formula  symmetry  theory  bulk elastic modulus [GPa]
Zr3Ru2Cu  P4/mmm  MACE-MPA-0 (machine-learned potential)  147
NaMoW2Se3  #11  SevenNet-0 (machine-learned potential)  34